First-principles data

When NiCoPd₄ (P4/nmm) is calculated with PBEsol, the calculated density is 11.29 g/cm³, the mean NN distance is 2.577 Å, the lattice constant a is 2.691 Å, the c-axis lattice parameter is 22.07 Å and the mean Pd–neighbor distance (12 nearest neighbors) is 2.686 Å.
When CdCaSi₂O₆ (P4/mmm) (1/1 SL) is calculated with HSE06, the calculated density is 5.562 g/cm³, the mean NN distance is 1.932 Å, the lattice constant a is 3.570 Å, the c-axis lattice parameter is 7.137 Å, the mean Ca–neighbor distance (12 nearest neighbors) is 2.520 Å and the mean Cd–neighbor distance (12 nearest neighbors) is 2.528 Å.
We ran HSE06 on NaLiTa2O6 (R3) (2 + 2 superlattice) and found that its calculated density is 7.167 g/cm³, its mean NN distance is 1.980 Å, its lattice constant a is 5.340 Å, its c-axis lattice parameter is 27.47 Å, its mean Li–neighbor distance (6 nearest neighbors) is 2.247 Å and its mean Na–neighbor distance (6 nearest neighbors) is 2.409 Å.
We ran r²SCAN on ScLuSe₄ (P4mm) (1/1 SL) and found that its calculated density is 6.994 g/cm³, its mean NN distance is 2.840 Å, its lattice constant a is 3.978 Å, its c-axis lattice parameter is 8.038 Å, its mean Lu–neighbor distance (9 nearest neighbors) is 2.954 Å and its mean Sc–neighbor distance (9 nearest neighbors) is 2.912 Å.
We ran PBEsol on ordered Ta₀.₅Nb₀.₅RuCoAl (P4̄m2) (1/1 SL) and found that its calculated density is 9.838 g/cm³, its mean NN distance is 2.604 Å, its lattice constant a is 4.256 Å, its c-axis lattice parameter is 6.038 Å, its mean Nb–neighbor distance (8 nearest neighbors) is 2.612 Å and its mean Ta–neighbor distance (8 nearest neighbors) is 2.606 Å.
We ran HSE06 on Cs2BiSbS4 (R3m) (2 + 2 superlattice) and found that its calculated density is 5.035 g/cm³, its mean NN distance is 2.981 Å, its lattice constant a is 4.127 Å, its c-axis lattice parameter is 97.26 Å, its mean Bi–neighbor distance (6 nearest neighbors) is 2.845 Å and its mean Sb–neighbor distance (6 nearest neighbors) is 2.802 Å.
When GaAlCo₂Ir₂FeHf (Pm) (2/2 SL) is calculated with PBEsol, the calculated density is 12.82 g/cm³, the mean NN distance is 2.551 Å, the lattice constant a is 6.054 Å, the lattice constant b is 4.223 Å, the c-axis lattice parameter is 8.446 Å and the ∠(a, c) of the conventional cell is 90.00 °.
We ran r²SCAN on SrPt2Ge (R-3m) and found that its calculated density is 10.35 g/cm³, its mean NN distance is 2.732 Å, its lattice constant a is 4.351 Å, its c-axis lattice parameter is 16.16 Å and its mean Pt–neighbor distance (6 nearest neighbors) is 2.647 Å.
When InTlTi₆N₂ (P4/mmm) (1/1 SL) is calculated with r²SCAN, the calculated density is 7.143 g/cm³, the mean NN distance is 2.258 Å, the lattice constant a is 4.233 Å, the c-axis lattice parameter is 8.231 Å, the mean In–neighbor distance (12 nearest neighbors) is 2.953 Å and the mean Tl–neighbor distance (12 nearest neighbors) is 2.979 Å.
When HgIn₄SeTeS (P2/m) (3/3 SL) is calculated with r²SCAN, the calculated density is 7.061 g/cm³, the mean NN distance is 2.894 Å, the lattice constant a is 7.390 Å, the lattice constant b is 4.128 Å, the c-axis lattice parameter is 20.78 Å and the ∠(a, c) of the conventional cell is 91.18 °.
When Cu₂CeLaSi₂ (P6̄m2) (2/2 SL) is calculated with PBEsol, the calculated density is 6.449 g/cm³, the mean NN distance is 2.626 Å, the lattice constant a is 4.142 Å, the c-axis lattice parameter is 16.03 Å, the mean Ce–neighbor distance (12 nearest neighbors) is 3.057 Å and the mean La–neighbor distance (12 nearest neighbors) is 3.184 Å.
We ran PBEsol on RuCoFe₄Cr₂ (P4̄m2) (1/1 SL) (remark: doubtful: the cells may be in different spin or electronic states, so their differences needn't come from the stated change) and found that its calculated density is 9.295 g/cm³, its mean NN distance is 2.449 Å, its lattice constant a is 3.535 Å, its c-axis lattice parameter is 6.969 Å and its mean Co–neighbor distance (12 nearest neighbors) is 2.457 Å.
We ran PBEsol on TaNbCr3Co (P2/c) (2 + 2 superlattice) and found that its calculated density is 10.31 g/cm³, its mean NN distance is 2.509 Å, its lattice constant a is 4.904 Å, its lattice constant b is 9.445 Å, its c-axis lattice parameter is 8.185 Å and its ∠(a, c) of the conventional cell is 123.8 °.
We ran PBEsol on MoPd3 (I4/mmm) and found that its calculated density is 11.89 g/cm³, its mean NN distance is 2.705 Å, its lattice constant a is 3.826 Å, its c-axis lattice parameter is 7.925 Å and its mean Pd–neighbor distance (12 nearest neighbors) is 2.738 Å.
When CrFeIrPt (Pmm2) (1 + 1 superlattice) is calculated with r²SCAN (remark: not the ground state), the calculated density is 14.55 g/cm³, the mean NN distance is 2.639 Å, the lattice constant a is 4.424 Å, the lattice constant b is 5.606 Å, the c-axis lattice parameter is 4.555 Å and the mean Ir–neighbor distance (12 nearest neighbors) is 2.711 Å.
When Ga₂Ru₂Cr (I4/mmm) is calculated with r²SCAN, the calculated density is 9.535 g/cm³, the mean NN distance is 2.572 Å, the lattice constant a is 3.094 Å, the c-axis lattice parameter is 14.32 Å and the mean Ga–neighbor distance (12 nearest neighbors) is 2.732 Å.